First-principles data

The tin–yttrium complex (Sn_Hf–Y_Hf) in monoclinic HfO2 (space group P2_1/c) (charge 0, spin 1/2, about C1 symmetry, nucleus: O with 3 Hf at 2.05 to 2.13 Å, 2.74 Å from the atom with the most spin) was studied in DFT-HSE06, where its isotropic ¹⁷O hyperfine coupling a equals -3.12 MHz, its axial ¹⁷O hyperfine coupling b (A∥ = a + 2b) equals -4.01 MHz, its net spin on the atom (in its Voronoi cell) equals 0.021 electrons, its net s spin on the atom (in its PAW sphere) equals 0.001 electrons and its net p spin on the atom (in its PAW sphere) equals 0.019 electrons.